Calculated properties

A neutral carbon-on-cobalt antisite defect (C_Co) in CoC2N2S2 (C2/m) (28-atom supercell) was studied in DFT (LDA) (remark: doubtful), where its total spin magnetic moment of the cell equals 3 Bohr magnetons and its maximum local spin moment equals 0.973 Bohr magnetons.
A neutral O interstitial in L12 MnZn3 (Pm-3m) (32-atom cell) was studied in vdW-DF-C09 (remark: not the ground state; doubtful), where its total spin magnetic moment of the cell equals 21.26 Bohr magnetons.
A neutral vacant silicon site (Va_Si) in Ge5Si (Cm) (30-atom supercell) was studied in DFT (PBE) (remark: doubtful), where its total spin magnetic moment of the cell equals 0.182 Bohr magnetons and its maximum local spin moment equals 0.020 Bohr magnetons.
Indium on the tin site (In_Sn) in SrSnS3 (Pnma) (1 in every 8 substituted) was studied in DFT (PBEsol) (remark: doubtful), where its total spin magnetic moment of the cell equals 0.152 Bohr magnetons and its maximum local spin moment equals 0.034 Bohr magnetons.
Within DFT (LDA), a neutral Sc interstitial in Sc2O3 (R-3c) (40-atom cell) (remark: doubtful) is found to have a total spin magnetic moment of the cell of 0.000 Bohr magnetons and a maximum local spin moment of 0.000 Bohr magnetons.
A neutral As vacancy in chalcopyrite ZnSiAs2 (I-42d) (32-atom cell) was studied in SCAN, where its total spin magnetic moment of the cell equals 0.970 Bohr magnetons and its maximum local spin moment equals 0.117 Bohr magnetons.
Within DFT (LDA), carbon on the nitrogen site (C_N) (site 7 of 7) in GaSc4Al2N7 (I4mm) (14.3% C substitution) (remark: doubtful) is found to have a total spin magnetic moment of the cell of 0.249 Bohr magnetons and a maximum local spin moment of 0.106 Bohr magnetons.
Within DFT (LDA), P substituting for C (site 4 of 4) in TiSi3C4 (P3m1) (1 in 16) (remark: doubtful) is found to have a total spin magnetic moment of the cell of 0.364 Bohr magnetons and a maximum local spin moment of 0.056 Bohr magnetons.
A neutral vacant silicon site (Va_Si) (site 2 of 2) in GeSi2N4 (P2_1/m) (28-atom supercell) was studied in DFT (PBEsol), where its total spin magnetic moment of the cell equals 4.001 Bohr magnetons and its maximum local spin moment equals 0.651 Bohr magnetons.
A neutral Al vacancy in Sc2GaAlO6 (R3) (40-atom cell) was studied in DFT (PBE), where its total spin magnetic moment of the cell equals 3 Bohr magnetons and its maximum local spin moment equals 0.424 Bohr magnetons.
Within PW91, lead on the gallium site (Pb_Ga) (site 1 of 5) in Ga5InN6 (P3m1) (1 in every 15 substituted) (remark: doubtful: the moment doesn't fit the electron count, so bands are partly filled on this k-mesh) is found to have a total spin magnetic moment of the cell of 0.875 Bohr magnetons and a maximum local spin moment of 0.133 Bohr magnetons.
A neutral vacant zirconium site (Va_Zr) in ZrTi3O8 (Cm) (48-atom supercell) was studied in DFT (r2SCAN) (remark: doubtful), where its total spin magnetic moment of the cell equals 2 Bohr magnetons.
Within DFT (LDA), a neutral O vacancy (2-fold site) in α-V2O5 (Pmmn) (28-atom cell) (remark: doubtful: the moment doesn't fit the electron count, so bands are partly filled on this k-mesh) is found to have a total spin magnetic moment of the cell of 1.875 Bohr magnetons and a maximum local spin moment of 0.558 Bohr magnetons.
Within PBE+D3(BJ), As substituting for Se in In2SeS (P-6m2) (1 in 8) (remark: doubtful: the moment doesn't fit the electron count, so bands are partly filled on this k-mesh) is found to have a total spin magnetic moment of the cell of 0.555 Bohr magnetons and a maximum local spin moment of 0.055 Bohr magnetons.
A neutral Cu interstitial in Cs2SiF6 (Fm-3m) (36-atom cell) was studied in WC, where its total spin magnetic moment of the cell equals 1 Bohr magnetons and its maximum local spin moment equals 0.259 Bohr magnetons.
Nitrogen on the carbon site (N_C) (next to 1 Si and 3 Ti) in TiSi2C3 (P6_3mc) (16.7% N substitution) was studied in DFT (r2SCAN) (remark: doubtful: the moment doesn't fit the electron count, so bands are partly filled on this k-mesh), where its total spin magnetic moment of the cell equals 0.756 Bohr magnetons and its maximum local spin moment equals 0.503 Bohr magnetons.